Computed values

vdW-DF2 gives monoclinic Hf₃Zr₂N₄ [#12] (remark: doubtful: it includes the strain energy of another functional's geometry) a formation energy of -1.48 eV per atom.